Computed values

With r²SCAN, we obtain for a (0001) slab of Ni₄Ti₃Zn (space group R3̄m) a work function of 4.63 eV.
With r²SCAN, we obtain for a (101̄2) slab of Ho₃N₂ (space group P3̄m1) a work function of 2.45 eV.
With GGA-PBEsol, we obtain for the (110) surface of CaAg2Ge2 (space group I4/mmm) a work function of 4.10 eV.
Calculations on the (031) surface of ScReAl (space group Imma) with r²SCAN yield a work function of 3.85 eV.
Calculations on a (011) slab of In₃La₂Sn₃ (space group Pmmm) with r²SCAN yield a work function of 3.73 eV.
Calculations on the (102) surface of ScCoGa5 (space group P4/mmm) (no spin) with r²SCAN yield a work function of 4.36 eV.
With r²SCAN, we obtain for a (111) slab of Fe₈Si (space group I4/mmm) a work function of 3.89 eV.
With r²SCAN, we obtain for a (101̄4) slab of N₂ScZr (space group R3̄m) a work function of 2.05 eV.
Calculations on the (011) surface of Co5Al6 (space group Immm) with r²SCAN yield a work function of 3.95 eV.
Calculations on a (100) slab of In₅Pt₂Sc₄ (space group Pbam) with r²SCAN yield a work function of 4.19 eV.
Calculations on a (312) slab of CoHf₂ (space group I4/mcm) with r²SCAN yield a work function of 3.95 eV.
With r²SCAN+rVV10, we obtain for a (101) slab of Ru₂Ta (space group Pnma) a work function of 4.49 eV.